formula & symmetry & case & method & remark & result \\
\hline
triclinic CaAsSe$_{3}$ & P1, triclinic & $\mathrm{S_{As}}$ (site 1 of 2), on 1 of 6 sublattice sites & DFT-r2SCAN & - & net spin magnetic moment per cell 0.999 μ_B; maximum atom-resolved spin moment 0.237 μ_B \\
hexagonal nickel dichloride & P6$_{3}$mc, hexagonal & $\mathrm{Se_{Cl}}$ (site 2 of 2), on 1 of 16 sublattice sites & rVV10 & - & net spin magnetic moment per cell 15 μ_B; maximum atom-resolved spin moment 1.487 μ_B \\
cubic V$_{2}$Si$_{2}$O$_{7}$ & Fd$\bar{3}$m, cubic & $\mathrm{F_{O}}$ (next to 4 V), on 1 of 28 sublattice sites & SOGGA11 & - & net spin magnetic moment per cell 17 μ_B; maximum atom-resolved spin moment 2.037 μ_B \\
orthorhombic ordered Cd$_{0.5}$Zn$_{0.5}$O & Pna2$_{1}$, orthorhombic & $\mathrm{Ag_{Cd}}$, on 1 of 8 sublattice sites & DFT-PBEsol & - & net spin magnetic moment per cell 1 μ_B; maximum atom-resolved spin moment 0.274 μ_B \\
In2Ge2O7 & Fd-3m & Ru substituting for Ge, 1 in 8 & r2SCAN+rVV10 & - & net spin magnetic moment per cell 2 μ_B \\
rhombohedral perovskite lanthanum cobalt oxide & - & $\mathrm{Li_{i}}^{×}$, 40-atom supercell & DFT-r2SCAN & - & net spin magnetic moment per cell 11 μ_B; maximum atom-resolved spin moment 2.789 μ_B \\
rhombohedral Sb$_{4}$Te$_{3}$ & R$\bar{3}$m, rhombohedral & $\mathrm{Fe_{Sb}}$ (site 2 of 4), on 1 of 32 sublattice sites & TM & doubtful: the moment doesn't fit the electron count, so bands are partly filled on this k-mesh & net spin magnetic moment per cell 3.89 μ_B; maximum atom-resolved spin moment 3.180 μ_B \\
tetragonal NiMgN & P4$_{2}$/mmc, tetragonal & $\mathrm{Mn_{Mg}}$, on 1 of 8 sublattice sites & DFT-HSE06 & doubtful & net spin magnetic moment per cell 2.995 μ_B; maximum atom-resolved spin moment 3.824 μ_B \\
monoclinic LiH$_{3}$NI & P2$_{1}$, monoclinic & $\mathrm{V_{H}}^{×}$ (site 1 of 3), 24-atom supercell & TASK & - & net spin magnetic moment per cell 1 μ_B \\
monoclinic BiLuO$_{4}$ & C2/c, monoclinic & $\mathrm{V_{Lu}}^{×}$, 24-atom supercell & revTPSS & - & net spin magnetic moment per cell 3 μ_B; maximum atom-resolved spin moment 0.641 μ_B \\
tetragonal MgB$_{2}$S$_{4}$ & I4/m, tetragonal & $\mathrm{V_{Mg}}^{×}$, 56-atom supercell & Hartree-Fock & - & net spin magnetic moment per cell 0.000 μ_B; maximum atom-resolved spin moment 0.000 μ_B \\
wurtzite-derived magnesium germanium nitride & - & $\mathrm{Mn_{Ge}}$, on 1 of 8 sublattice sites & DFT-r2SCAN & - & net spin magnetic moment per cell 3 μ_B; maximum atom-resolved spin moment 2.742 μ_B \\
monoclinic CrLi$_{2}$Cl$_{4}$ & C2/c, monoclinic & $\mathrm{Cr_{i}}^{×}$, 28-atom supercell & DD-RSH-CAM & not the ground state & net spin magnetic moment per cell 22 μ_B; maximum atom-resolved spin moment 4.313 μ_B \\
δ-strontium metasilicate & - & $\mathrm{Lu_{Sr}}$ (site 3 of 3), on 1 of 6 sublattice sites & DFT-r2SCAN & - & net spin magnetic moment per cell 1 μ_B; maximum atom-resolved spin moment 0.120 μ_B \\
tetragonal MnFrSb & P4/nmm, tetragonal & $\mathrm{Fr_{i}}^{×}$, 24-atom supercell & DFT-r2SCAN & - & net spin magnetic moment per cell 0.973 μ_B; maximum atom-resolved spin moment 4.414 μ_B \\
gurimite (barium orthovanadate) & - & $\mathrm{Ge_{V}}$, on 1 of 8 sublattice sites & DFT-r2SCAN & - & net spin magnetic moment per cell 1 μ_B; maximum atom-resolved spin moment 0.346 μ_B \\
orthorhombic AlGaScN$_{3}$ & Cmc2$_{1}$, orthorhombic & $\mathrm{V_{Sc}}^{×}$, 24-atom supercell & PBEsol+SOC & - & net spin magnetic moment per cell 2.96 μ_B; maximum atom-resolved spin moment 0.705 μ_B; maximum absolute local orbital moment 0.001 μ_B \\
chalcopyrite AgGaS2 & I-42d & Te substituting for Ag, 25% Te & r2SCAN+SOC & - & net spin magnetic moment per cell 0.942 μ_B; maximum atom-resolved spin moment 0.372 μ_B; maximum absolute local orbital moment 0.025 μ_B \\
α-CuP$_{2}$O$_{4}$H$_{4}$ & - & $\mathrm{Si_{P}}$, with 12.5% silicon & AK13 & - & net spin magnetic moment per cell 3.001 μ_B; maximum atom-resolved spin moment 0.729 μ_B \\
tetragonal SnSc$_{6}$MgN$_{8}$ & P$\bar{4}$2m, tetragonal & $\mathrm{Si_{N}}$ (next to 1 Mg and 3 Sc), on 1 of 16 sublattice sites & DFT-PBEsol & - & net spin magnetic moment per cell 1 μ_B; maximum atom-resolved spin moment 0.296 μ_B \\
orthorhombic ordered Na$_{0.5}$Li$_{0.5}$YF$_{4}$ & Cmcm, orthorhombic & $\mathrm{O_{F}}$ (next to 1 Na and 2 Y), on 1 of 16 sublattice sites & DFT-r2SCAN & - & net spin magnetic moment per cell 1 μ_B; maximum atom-resolved spin moment 0.843 μ_B \\
cubic RhIr$_{6}$Ti & Fm$\bar{3}$m, cubic & $\mathrm{Fe_{Rh}}$, on 1 of 4 sublattice sites & DFT-r2SCAN & doubtful & net spin magnetic moment per cell 1.895 μ_B \\
MgSiO3 post-perovskite & Cmcm & Sc substituting for Mg, 1 in 6 & DFT (LDA) & - & net spin magnetic moment per cell 0.959 μ_B; maximum atom-resolved spin moment 0.648 μ_B \\
CuSiO3 & Pmma & Sc substituting for Cu, 25% Sc & r2SCAN+D3(BJ) & not the ground state; doubtful & net spin magnetic moment per cell 2 μ_B \\